DFT results

formula	system	functional	remark	ΔEf w.r.t. 0.875 SrTiO3 + 0.125 NaNbO3 (both perovskite) [meV per formula unit]
perovskite-type SrTiO3 in which sodium replaces 1 of the strontium atoms and niobium replaces 1 of the titanium atoms in 8 formula units	1 SQS cell, stress = 0	HSE06 on r2SCAN+rVV10 geometries	not checked against measurements	29.8